Computed values

[PBEsol] CaHfTe3 (Pnma): formation energy from the elements = -1.07 eV per atom
[PBE] intermetallic SrAg2Au3 (Cmmm): V/N = 22.0 Å³/atom
[PBEsol] intermetallic AuCu2Sn (Ama2): average DOS within approximately ±0.2 eV of the Fermi level = 0.262 states/eV per atom
[r2SCAN] HfZr4Se10 (R-3m), neutral Se vacancy (site 3 of 5), 45-atom cell: average DOS within approximately ±0.4 eV of the Fermi level = 0.317 states/eV per atom